Ga3Mn2 [#164], spins ferromagnetic by DFT (r2SCAN) => D(E) averaged from about 0.4 eV below to about 0.4 eV above E_F 0.604 states/eV per atom, spin polarization near the Fermi level -48.44 %, maximum site-projected spin moment 2.892 μB